First-principles data

WCl5 adsorbed on bare Ir(111), coverage 0.98 per nm², intact
functional: r2SCAN+rVV10
shortest bond from adsorbate W to surface Ir: 2.48 Å
shortest bond from adsorbate Cl to surface Ir: 2.40 Å
largest W-Cl bond length change, adsorbed minus free molecule: 0.322 Å